DFT results

| compound | system | functional | remark | result |
|---|---|---|---|---|
| reaction H2* → 2 H* on Al-terminated RuAl(100) precovered with 7.4 Al per nm² | lateral cell area: 1.07 nm² | rev-vdW-DF2 | this method missed its lab check on clean surfaces' barriers; a stray imaginary mode, so a lower structure may lie near | forward activation barrier from the adsorbed reactant 0.77 eV |
| one Ar atom on free-standing graphene with a divacancy whose 4 rim atoms are replaced by N | - | HSE06-D3(BJ) on r²SCAN+rVV10 geometries | r2SCAN+rVV10 missed its lab check on the few such cases measured | E_ad at the equilibrium physisorption distance (negative means bound) -0.117 eV |
| gas-phase reaction HfEtCl3 → HfEtCl2 + Cl | - | a collision-limit estimate on CCSD(T)//PBE0-D3(BJ) | not checked against measurements | log10(k∞,max/s⁻¹) at 200 °C -40.6; log10(k∞,max/s⁻¹) at 300 °C -30.5; log10(k∞,max/s⁻¹) at 400 °C -23.4 |
| a free-standing (0001) film of 3 cation layers cut from wurtzite (P63mc) AlN | 2×2 cell, with 1 × (N³⁻ added on the positive face and N³⁻ taken off on the negative face) per 33 Å² cell | r²SCAN+rVV10 | not checked against measurements; unsure, as the film's gap is nearly or fully closed in r2SCAN+rVV10; rough | triplet energy relative to the singlet 0.5 eV |
| reaction ZrOF(g) + e⁻ → ZrO⁺(g) + F(g) + 2e⁻ | - | CCSD(T)//ωB97X-D3(BJ) | not checked against measurements | thermochemical threshold E_th(0 K) 13.14 eV |
| amorphous InGaZnO4 quenched at 270 K/ps | O atom (bonded to 3 In and 1 Zn; 3.62 Å from the defect) at interstitial H (charge -1; as H on metal; nearest metals Ga at 1.8 Å, Zn at 1.8 Å, Zn at 2.0 Å, Ga at 2.7 Å and In at 3.5 Å) | HSE06 on r²SCAN geometries | such values missed their lab check; a learned potential made the glass; usually not the lowest form at this charge | electric quadrupole coupling constant C_Q of the O-17 nucleus 2.21 MHz |
| amorphous In2O3 (a-In2O3) | O atom (bonded to 3 In; 2.42 Å from the defect) at interstitial H (charge -1; as H on metal; nearest metals In at 1.9 Å, In at 1.9 Å, In at 2.6 Å, In at 2.6 Å and In at 3.8 Å) | r2SCAN | such values missed their lab check; a learned potential made the glass; usually not the lowest form at this charge | electric quadrupole coupling constant C_Q of the O-17 nucleus 4.33 MHz; η_Q 0.56 |
| gas-phase reaction BiMe2(OH) → BiMe2 + OH | - | PBE0-D3(BJ) | - | reactant Bi-O distance to the leaving group 2.086 Å; total Wiberg-Mayer bond index to the leaving ligand 0.75; relaxed bond stiffness (inverse compliance) of the bond being cleaved 260 N/m; Q_Bader(L), L = leaving ligand, reactant geometry -0.61 e; electronic dissociation energy to unrelaxed fragments 316 kJ mol⁻¹ |